{"compound": "CuPtRuHf", "space_group": "Pmmm", "method": "r²SCAN", "σ_abs/V for a small spherical nanoparticle in water at λ = 400–700 nm [μm²/μm³]": 8.7, "σ_abs/V for a small spherical nanoparticle in water at λ = 700–1350 nm [μm²/μm³]": 4.5}
{"compound": "InCu4Ho", "space_group": "F-43m", "method": "r²SCAN", "σ_abs/V for a small spherical nanoparticle in water at λ = 400–700 nm [μm²/μm³]": 12, "σ_abs/V for a small spherical nanoparticle in water at λ = 700–1350 nm [μm²/μm³]": 1.4}
{"compound": "AgNiBaP", "space_group": "P4/nmm", "method": "r²SCAN", "σ_abs/V for a small spherical nanoparticle in water at λ = 400–700 nm [μm²/μm³]": 29, "σ_abs/V for a small spherical nanoparticle in water at λ = 700–1350 nm [μm²/μm³]": 8.3}
{"compound": "SnPt9Y2", "space_group": "P4/mmm", "method": "r²SCAN", "σ_abs/V for a small spherical nanoparticle in water at λ = 400–700 nm [μm²/μm³]": 10, "σ_abs/V for a small spherical nanoparticle in water at λ = 700–1350 nm [μm²/μm³]": 4.2}
{"compound": "In2Au3Si", "space_group": "Cmcm", "method": "r²SCAN", "σ_abs/V for a small spherical nanoparticle in water at λ = 400–700 nm [μm²/μm³]": 11, "σ_abs/V for a small spherical nanoparticle in water at λ = 700–1350 nm [μm²/μm³]": 3.0}
{"compound": "CaInSb", "space_group": "Cmcm", "method": "r2SCAN+rVV10", "σ_abs/V for a small spherical nanoparticle in water at λ = 400–700 nm [μm²/μm³]": 6.9, "σ_abs/V for a small spherical nanoparticle in water at λ = 700–1350 nm [μm²/μm³]": 1.7}
{"compound": "Pt3Y2", "space_group": "C2/m", "method": "r²SCAN", "σ_abs/V for a small spherical nanoparticle in water at λ = 400–700 nm [μm²/μm³]": 14, "σ_abs/V for a small spherical nanoparticle in water at λ = 700–1350 nm [μm²/μm³]": 6.6}
{"compound": "Zr7Zn", "space_group": "P4/mmm", "method": "r²SCAN", "σ_abs/V for a small spherical nanoparticle in water at λ = 400–700 nm [μm²/μm³]": 15, "σ_abs/V for a small spherical nanoparticle in water at λ = 700–1350 nm [μm²/μm³]": 3.5}